At the DFT (r2SCAN) level, Pb3Ta2O8 (R-3m) (remark: without LO-TO splitting) shows a top zone-centre optical mode of 889 cm-1.